Computed values

Compound & Symmetry & Theory & Volume [Å³/atom] \\
\hline
Cd3SbBr3 & Pm & HSE & 38.7 \\
In2Au2Sn & P3m1 & PET-MAD-S 1.6 (machine-learned potential) & 24.2 \\